Calculated properties

formula & space group & theory & result \\
\hline
monoclinic KCuH2Se2O6Br & P2/c & r2SCAN+U & EFG V$_{zz}$ (K) 1.28 ×10²¹ V/m²; η$_{Q}$(K) 0.79; size of the K NMR quadrupolar coupling C$_{Q}$ 1.86 MHz; highest nuclear quadrupole resonance frequency of potassium 1.02 MHz; EFG V$_{zz}$ (Cu) -16.8 ×10²¹ V/m²; η$_{Q}$(Cu) 0.44 \\
InRhSm & P$\bar{6}$2m & r²SCAN & EFG V$_{zz}$ (In) 2.47 ×10²¹ V/m²; η$_{Q}$(In) 0.71; size of the In NMR quadrupolar coupling C$_{Q}$ 46.0 MHz; highest nuclear quadrupole resonance frequency of indium 7.35 MHz \\
AuAlS2 & Cc & r²SCAN & EFG V$_{zz}$ (Al) 0.94 ×10²¹ V/m²; η$_{Q}$(Al) 0.34; size of the Al NMR quadrupolar coupling C$_{Q}$ 3.34 MHz; highest nuclear quadrupole resonance frequency of aluminum 0.981 MHz \\
Cu$_{6}$GeZn$_{3}$ & P2$_{1}$/m & r²SCAN & EFG V$_{zz}$ (Ge) 2.41 ×10²¹ V/m²; η$_{Q}$(Ge) 0.64; size of the Ge NMR quadrupolar coupling C$_{Q}$ 11.4 MHz; highest nuclear quadrupole resonance frequency of germanium 1.84 MHz \\
MgAu2Al & P63/mmc & r²SCAN & EFG V$_{zz}$ (Mg) -0.54 ×10²¹ V/m²; η$_{Q}$(Mg) 0.00; size of the Mg NMR quadrupolar coupling C$_{Q}$ 2.62 MHz; highest nuclear quadrupole resonance frequency of magnesium 0.785 MHz; EFG V$_{zz}$ (Al) 4.57 ×10²¹ V/m²; η$_{Q}$(Al) 0.00 \\
Cs$_{2}$O$_{3}$Pb & Cmcm & r²SCAN & EFG V$_{zz}$ (Cs) -5.93 ×10²¹ V/m²; η$_{Q}$(Cs) 0.29; size of the Cs NMR quadrupolar coupling C$_{Q}$ 0.492 MHz; highest nuclear quadrupole resonance frequency of cesium 0.104 MHz; EFG V$_{zz}$ (Pb) -15.8 ×10²¹ V/m²; η$_{Q}$(Pb) 0.73 \\
NiO$_{6}$TaTi & P4$_{2}$nm & r2SCAN+U & EFG V$_{zz}$ (Ni) -9.41 ×10²¹ V/m²; η$_{Q}$(Ni) 0.07; size of the Ni NMR quadrupolar coupling C$_{Q}$ 36.8 MHz; highest nuclear quadrupole resonance frequency of nickel 18.4 MHz; EFG V$_{zz}$ (Ti) -3.64 ×10²¹ V/m²; η$_{Q}$(Ti) 0.78 \\
InIrRhTi & I$\bar{4}$m2 & r²SCAN & EFG V$_{zz}$ (In) 0.00 ×10²¹ V/m² \\
SbSe$_{2}$TeY$_{4}$ & P2/m & r2SCAN+rVV10 & EFG V$_{zz}$ (Sb) -1.22 ×10²¹ V/m²; η$_{Q}$(Sb) 0.61; size of the Sb NMR quadrupolar coupling C$_{Q}$ 16.0 MHz; highest nuclear quadrupole resonance frequency of antimony 4.53 MHz; EFG V$_{zz}$ (Te) 4.51 ×10²¹ V/m²; η$_{Q}$(Te) 0.33 \\
CGd$_{2}$Sc$_{2}$Si$_{2}$ & I4/mmm & r²SCAN & EFG V$_{zz}$ (Gd) -16.3 ×10²¹ V/m²; η$_{Q}$(Gd) 0.01; size of the Gd NMR quadrupolar coupling C$_{Q}$ 502 MHz; highest nuclear quadrupole resonance frequency of gadolinium 251 MHz; EFG V$_{zz}$ (Sc) -11.4 ×10²¹ V/m²; η$_{Q}$(Sc) 0.00 \\
Ca$_{6}$NOSb$_{2}$ & Fm$\bar{3}$m & r²SCAN & EFG V$_{zz}$ (Ca) -6.44 ×10²¹ V/m²; η$_{Q}$(Ca) 0.00; size of the Ca NMR quadrupolar coupling C$_{Q}$ 6.35 MHz; highest nuclear quadrupole resonance frequency of calcium 1.36 MHz; EFG V$_{zz}$ (Sb) 0.00 ×10²¹ V/m²; EFG V$_{zz}$ (O) 0.00 ×10²¹ V/m² \\
Ga$_{2}$InN$_{3}$ & Cc & r²SCAN & EFG V$_{zz}$ (In) 2.24 ×10²¹ V/m²; η$_{Q}$(In) 0.46; size of the In NMR quadrupolar coupling C$_{Q}$ 41.8 MHz; highest nuclear quadrupole resonance frequency of indium 6.84 MHz \\
C$_{4}$H$_{5}$ON$_{2}$I & P$\bar{1}$ & r2SCAN+rVV10 & EFG V$_{zz}$ (O) 17.4 ×10²¹ V/m²; η$_{Q}$(O) 0.49; size of the O NMR quadrupolar coupling C$_{Q}$ 10.8 MHz; highest nuclear quadrupole resonance frequency of oxygen 3.09 MHz; EFG V$_{zz}$ (I) 116 ×10²¹ V/m²; η$_{Q}$(I) 0.03 \\
MgGa2S4 & P-42m & r²SCAN & EFG V$_{zz}$ (Mg) -0.96 ×10²¹ V/m²; η$_{Q}$(Mg) 0.00; size of the Mg NMR quadrupolar coupling C$_{Q}$ 4.60 MHz; highest nuclear quadrupole resonance frequency of magnesium 1.38 MHz; EFG V$_{zz}$ (Ga) 0.45 ×10²¹ V/m²; η$_{Q}$(Ga) 0.97 \\
AsCa$_{2}$SbZn & P2$_{1}$/m & r2SCAN+rVV10 & EFG V$_{zz}$ (Zn) 11.6 ×10²¹ V/m²; η$_{Q}$(Zn) 0.45; size of the Zn NMR quadrupolar coupling C$_{Q}$ 34.1 MHz; highest nuclear quadrupole resonance frequency of zinc 9.87 MHz; EFG V$_{zz}$ (Sb) -4.58 ×10²¹ V/m²; η$_{Q}$(Sb) 0.99 \\
AgCaMgZn$_{2}$ & Imm2 & r²SCAN & EFG V$_{zz}$ (Ca) 1.65 ×10²¹ V/m²; η$_{Q}$(Ca) 0.09; size of the Ca NMR quadrupolar coupling C$_{Q}$ 1.63 MHz; highest nuclear quadrupole resonance frequency of calcium 0.348 MHz; EFG V$_{zz}$ (Mg) -0.37 ×10²¹ V/m²; η$_{Q}$(Mg) 0.80 \\